DFT results

r²SCAN molecular dynamics predicts that the recoil ejection of Cu from the surface of (111)-oriented copper with 13.7 × 10¹⁴ oxygen atoms/cm² added to its bare surface (single MD trajectory, 7.974 eV outward normal recoil of Cu (4 Cu-Cu, 2 Cu-O surface bonds, depth 0.93 Å below the top atom), cell area 0.66 nm², 0 K) has an out-of-plane kinetic energy of the copper atom at 10.49 fs of 7.02 eV, an out-of-plane kinetic energy of the copper atom at 22.53 fs of 5.91 eV, an out-of-plane kinetic energy of the copper atom at 35.57 fs of 5.07 eV, an out-of-plane kinetic energy of the copper atom at 47.34 fs of 4.39 eV, an out-of-plane kinetic energy of the copper atom at 62.7 fs of 3.55 eV and an out-of-plane kinetic energy of the copper atom at 79.8 fs of 2.62 eV.